r²SCAN+SOC gives the (10-10) NaKRbSb surface (P-3m1, no. 164) (14.6 Å slab) (remark: doubtful: it includes the strain energy of another functional's geometry) a specific surface energy of 0.50 J/m².

r2SCAN meta-GGA predicts that the (100) ZnBe3O4 surface (I-42m, no. 121) (10.0 Å slab) has a theoretical band gap of 0.86 eV.

r2SCAN meta-GGA predicts that the (10-10) RhZnF6 surface (R-3, no. 148) (7.2 Å slab) has an electron affinity (EA) of 7.94 eV.

PET-MAD-S 1.6 (machine-learned potential) predicts that the H_{i}[0] defect in beta-Hg (I4/mmm, no. 139) (32-atom host supercell, chemical potentials taken from the elemental phases) (remark: doubtful: it relaxed to a cell whose proportions differ from the given one's by over 8%) has a defect formation enthalpy ΔHf of 0.95 eV.